First-principles data

alpha-quartz silicon(IV) oxide in P3_221, Na_{i}–N_{O} center, charge +1, spin 1/2, about C1 symmetry, nucleus: Na with 5 O at 2.16 to 2.53 Å and 1 N at 2.43 Å, part of the defect, 2.43 Å from the atom with the most spin
functional: r²SCAN on HSE06 geometries
remark: the isotropic part lacks core polarization
isotropic ²³Na hyperfine coupling a: -4.79 MHz
axial ²³Na hyperfine coupling b (A∥ = a + 2b): 0.60 MHz